{"formula": "GaInZnO4", "sg": "R3m, No. 160", "case": "substitutional tin impurity at the indium site (Sn_In), ordered model, charge +1, no free-carrier scattering, 1e20 defects/cm³", "xc": "PBEsol (partly with r2SCAN force constants) + T-matrix and Boltzmann transport", "remark": "the same calculation in r2SCAN missed its lab check on dopants that give free carriers; the real, disordered material conducts heat much less well", "average phonon-defect relaxation rate 1/τ at 0.5 THz, mass mismatch only [ns⁻¹]": 1.9e-05, "average phonon-defect relaxation rate 1/τ at 1 THz, mass mismatch only [ns⁻¹]": 0.00031, "average phonon-defect relaxation rate 1/τ at 1.5 THz, mass mismatch only [ns⁻¹]": 0.0019, "average phonon-defect relaxation rate 1/τ at 2 THz, mass mismatch only [ns⁻¹]": 0.0068, "average phonon-defect relaxation rate 1/τ at 3 THz, mass mismatch only [ns⁻¹]": 0.23, "average phonon-defect relaxation rate 1/τ at 4 THz, mass mismatch only [ns⁻¹]": 0.15}
{"formula": "gas-phase dissociative electron attachment e⁻ + BuPO3H2 → CH2CH2P(O)(OH)2⁻ (rearranged) + C2H5", "case": "parent molecule: butylphosphonic acid", "xc": "B2GP-PLYP-D3(BJ)//ωB97X-D3(BJ)", "remark": "not checked against measurements", "reaction threshold energy from thermochemistry at 0 K [eV]": 0.22}